* rhombohedral Au6Ta7 (space group #166): PET-OMAD-S (machine-learned potential) C44 28.64 GPa, ν_VRH 0.413, vL (polycrystal) 3.853 km/s, transverse acoustic velocity vT in polycrystalline form 1.486 km/s, ΘD (elastic) 193.6 K
* orthorhombic Ga2Cu4AgLiS8 (space group #38), under 15 GPa pressure: optB88-vdW DOS within ~0.4 eV of EF 0.508 states/eV per atom
* Ga4AlInN6 (space group Cmmm), -1.6% uniaxial strain along [001]: PET-OMat-S (machine-learned potential) lowest optical-branch frequency at the BZ center (negative for an imaginary mode) -78.70 cm⁻¹
* rhombohedral GeTeF6 (space group #148), under 10 GPa pressure: r2SCAN hole effective mass (harmonic mean over directions) 0.512 m_0
* SnAs4Se7 (space group P-3m1), +1.2% uniaxial strain along [11-20]: B1WC calculated direct gap Eg,dir 0.785 eV
* rhombohedral Al7Ta6 (space group #166): EAM (force field) C44 31.33 GPa, ν_VRH 0.377, vL (polycrystal) 4.287 km/s, transverse acoustic velocity vT in polycrystalline form 1.904 km/s, ΘD (elastic) 246.3 K
* monoclinic Ti3PbO7 (space group #11), +1.5% uniaxial strain parallel to [010]: HSE06 calculated band gap Eg 3.28 eV
* monoclinic Hf2VSeS5 (space group #8), under 1 GPa pressure: LDA net magnetization 0.11 μB per atom
* triclinic C16H4Cl4N4 (space group #2), ε_biax = -0.5% in the (001) plane: PBE0 calculated direct gap Eg,dir 2.998 eV
* tetragonal Zn6NiMn (space group #139), under 3 GPa pressure: PBEsol net magnetization 0.00 μB per atom
* delafossite CoPtO2: AM05 volume per atom 10.1 A^3/atom
* monoclinic Mg3Cd3Se2Te4 (space group #8): PBEsol hole effective mass (harmonic mean over directions) 0.318 m_0
* tetragonal Rh2FeHf3 (space group #123), ε_biax = +2.4% in the (001) plane, all other strains zero: r2SCAN (remark: doubtful) energy difference ΔE with respect to the unstrained lattice 21.34 meV atom⁻¹
* cubic ZnPtCoTi (space group #216): PET-OMat-S (machine-learned potential) (remark: not the ground state) volume per atom 13.9 A^3/atom
* PdSiTe (space group Pca21): r2SCAN (remark: doubtful: the average over energy may be far from the value at the Fermi level itself, and can even change the other way) DOS within ~0.4 eV of EF 0.176 states/eV per atom
* trigonal NaKPH (space group #156): PBEsol electron effective mass m* 0.27 m_0
* C18H16S2 (space group P21/c): HSE06+D3(BJ) calculated band gap Eg 3.47 eV
* tetragonal Sn5AgCu3 (space group #119): PET-OMAD-S (machine-learned potential) E_f 0.00 eV atom⁻¹
* tetragonal Hg4CoY5 (space group #123), under 1 GPa pressure: HSE06 volume per atom 24.3 A^3/atom
* monoclinic Al9Cu2 (space group #14), under +6.75% shear between [010] and [100]: r2SCAN mean nearest-neighbour distance 2.485 angstrom, d_min(Al–first shell) 2.429 angstrom, distance from aluminum to the furthest atom in its first coordination sphere 3.273 angstrom
* tetragonal NiPd2Fe4Mn (space group #123), -1.2% uniaxial strain parallel to [100]: MGGAC net magnetization 2.14 μB per atom
* orthorhombic Al3B2As5 (space group #44): HSE06 volume per atom 18.8 A^3/atom
* tetragonal Mg2BaP2 (space group #139): LMBJ electron effective mass m* 0.35 m_0
* orthorhombic ZrSnO3 (space group #38), ε_biax = +1% in the (010) plane: HSE06 calculated band gap Eg 2.94 eV